DFT results

hexagonal ordered MgAu2Al0.5Ga0.5 (#187), 2 + 2 superlattice / PBEsol+D3(BJ) / theoretical band gap 0.00 eV
trigonal CVMo (#164), 2 + 2 superlattice / AM05 / theoretical band gap 0.00 eV; vs experiment: CVMo (hexagonal): band gap 0 eV (a metal, no gap)
YGaGe2 (P4/mmm) / HSE06 / theoretical band gap 0.00 eV
orthorhombic Fe2Ni5Pd5 (#51), 2 + 2 superlattice / GGA-PBEsol / theoretical band gap 0.00 eV